Calculated properties

## AsBr5Sr4 (C2/m, No. 12)
PBEsol results
hole effective mass m_h* harmonically averaged over directions: 0.693 m₀
G_H: 9.86 GPa
VRH Young's modulus: 24.73 GPa
Poisson's ratio (Voigt–Reuss–Hill average): 0.254
polycrystalline longitudinal elastic wave velocity v_l: 2.781 km s⁻¹

## CsNa2P (R-3m, No. 166), on the lattice of CsNa2As
rMGGAC results
hole effective mass m_h* harmonically averaged over directions: 0.563 m₀

## CdPb5S3Te3 (P3m1, No. 156)
PBEsol results
remark: doubtful: the gap is so narrow that the bands may be inverted
hole effective mass m_h* harmonically averaged over directions: 0.253 m₀

## ordered Si0.5Ge2.5N4 (Pm, No. 6), +3.6% shear strain between [001] and [010]
HSE06 results
remark: doubtful: two programs disagree under PBEsol
hole effective mass m_h* harmonically averaged over directions: 7.736 m₀

## ClHNa2 (P4/mmm, No. 123)
rVV10 results
hole effective mass m_h* harmonically averaged over directions: 1.337 m₀
G_H: 16.81 GPa
VRH Young's modulus: 41.53 GPa
single-crystal elastic constant C11: 48.98 GPa
single-crystal elastic constant C12: 19.52 GPa

## AsCu2K4Sb (Amm2, No. 38), -3% uniaxial strain along [100]
LDA results
hole effective mass m_h* harmonically averaged over directions: 1.442 m₀

## Au2Na2S5Se (C2, No. 5)
r2SCAN results
hole effective mass m_h* harmonically averaged over directions: 1.202 m₀

## BaH6Si (Fm-3m, No. 225)
r2SCAN results
remark: doubtful
hole effective mass m_h* harmonically averaged over directions: 0.744 m₀

## 3R-GaSe, +1.5% uniaxial strain along [11-20], other dimensions held
optB88-vdW results
hole effective mass m_h* harmonically averaged over directions: 0.271 m₀
observed: GaSe (phase not stated): hole mass 0.5 m_e (density-of-states, approximate value, p-type, Hall constant)

## Li3PSSe3 (Cm, No. 8)
TASK results
hole effective mass m_h* harmonically averaged over directions: 1.106 m₀

## C8H10N2 (P21/c, No. 14), at 4 GPa
non-SCC DFTB+LJ (tight binding) results
hole effective mass m_h* harmonically averaged over directions: 3.037 m₀

## delafossite LaCuO2 (R-3m), +3% biaxial strain in the (11-20) plane
PBEsol results
remark: doubtful
hole effective mass m_h* harmonically averaged over directions: 2.144 m₀

## baddeleyite-type NOTa, at 15 GPa
HSE06 results
remark: doubtful
hole effective mass m_h* harmonically averaged over directions: 1.282 m₀

## YCuSTe (P21/c)
WC results
hole effective mass m_h* harmonically averaged over directions: 0.393 m₀

## Ca3GeO5 (P-43m, No. 215), -1% biaxial strain in the (001) plane
r2SCAN results
remark: doubtful
hole effective mass m_h* harmonically averaged over directions: 2.038 m₀

## GeO2Sr2Te2 (C2/m, No. 12), at 1.5 GPa
MGGAC results
hole effective mass m_h* harmonically averaged over directions: 0.417 m₀